Calculations on the point defect v(Mg)^{×} in trigonal MgCd2HgS4 (P3m1, no. 156) (32-atom simulation cell) with DFT (LDA) (remark: doubtful: the moment doesn't fit the electron count, so bands are partly filled on this k-mesh) yield a total spin magnetic moment of the cell of 1.434 Bohr magnetons and a maximum local spin moment of 0.291 Bohr magnetons. With DFT-PBEsol, we obtain for the point defect N(O) (site 4 of 8) in monoclinic HfTiGe2O8 (Cm, no. 8) (1/24 substitution) a total spin magnetic moment of the cell of 1 Bohr magnetons and a maximum local spin moment of 0.628 Bohr magnetons. With r²SCAN+rVV10, we obtain for the point defect Pb(In) in monoclinic InNbO4 (C2/m, no. 12) (1/6 substitution) a total spin magnetic moment of the cell of 1 Bohr magnetons and a maximum local spin moment of 0.181 Bohr magnetons. With PBEsol+SOC, we obtain for As substituting for O (site 1 of 4) in La2TaNbO8 (C2) (1 in 16) a total spin magnetic moment of the cell of 0.995 Bohr magnetons, a maximum local spin moment of 0.329 Bohr magnetons and a max. abs. orbital moment on a single atom of 0.026 Bohr magnetons.